Formula  Case  Functional  Remark  Marcus barrier height for hole trapping at the defect with charge -3 [eV]
ZB gallium monoarsenide  complex formed by the Ga vacancy and a Zn atom occupying a Ga lattice site, total spin moment of 0 μB in the -2 charge state and 1 μB in the -3 charge state  DFT-r2SCAN  the same atoms are lower as another defect; the spin is unsure; the pair isn't bound at some charges; other motions may carry the capture; such barriers missed their lab check, and real ones can be far lower  0.78